Computed values

InScN2 (P3m1) by DFT-PBEsol (remark: without LO-TO splitting) -> highest zone-center phonon frequency 561 cm-1
Mg3 Se1 Te3 Zn1 (R3m) by DFT-PBE -> volume 31.3 Å³/atom